When C impurity at the bcc-Mo Σ13(431)[-111] STGB (1 solute atom per 1.01 nm²) is calculated with RPBE (remark: only its sign in r2SCAN was checked against measurements), the Rice-Wang change in the work of separation per solute atom (negative if embrittling) (solute left where the cleavage finds it) is 0.16 eV.